Simulation summary

cubic TaC(100)/tetragonal Zr9S2(001) junction by r2SCAN+rVV10 => work of separation 3.57 J/m², shortest film–substrate distance 2.21 angstrom, work function difference (film minus the substrate) -0.03 eV
tetragonal YSi2(103)/fergusonite GdNbO4(010) junction by r2SCAN+rVV10 => shortest film–substrate distance 1.76 angstrom, dipole potential step across the interface 0.42 eV
Tl(0001) on top of La2SiO5(100) by r2SCAN+rVV10 (remark: this method failed a lab check: a work of adhesion's change between two substrates) => work of separation 0.61 J/m², adhesion work (no more than twice the surface energy of the metal) 0.61 J/m², angle of contact 72 degrees
Cd(0001) on top of MoB(112) by r2SCAN+rVV10 => work of separation 1.88 J/m², adhesion work (no more than twice the surface energy of the metal) 0.92 J/m², angle of contact 0 degrees, interlayer distance at the interface 2.17 angstrom
GaAsP (P fraction 0.125)–AlAsP (P fraction 0.25) heterointerface, pseudomorphic on GaAs0.875P0.125(001) by HSE06+SOC => conduction band step from the first layer to the second layer -0.128 eV, valence band step from the second layer to the first layer 0.647 eV, computed Eg(first layer) 1.466 eV, computed Eg(second layer) 1.985 eV
CoAl(110) on top of Hf-terminated HfB2(0001) by r2SCAN+rVV10 => work of separation 4.66 J/m², adhesion work (no more than twice the surface energy of the metal) 4.66 J/m², angle of contact 42 degrees, interlayer distance at the interface 2.38 angstrom
Mg0.375Zn0.625O/ZnO on ZnO(0001) by HSE06+SOC => conduction band step from the first layer to the second layer -0.535 eV, computed Eg(first layer) 3.341 eV, computed Eg(second layer) 2.472 eV
TiPt8 on GaN(0001) by r2SCAN => interfacial energy 0.68 J/m²